Computed values

* MgAg2GeSe4 in P-42m: r2SCAN+rVV10 modulus of rigidity (G) 13 GPa, elastic modulus 37 GPa
* monoclinic Ga2S3 in Cc: r²SCAN modulus of rigidity (G) 27 GPa, elastic modulus 66 GPa
* ZnSr2AsN in P4/mmm: r²SCAN modulus of rigidity (G) 44 GPa, elastic modulus 107 GPa
* La2MgSnO6 in P21/c: r2SCAN+U modulus of rigidity (G) 78 GPa, elastic modulus 198 GPa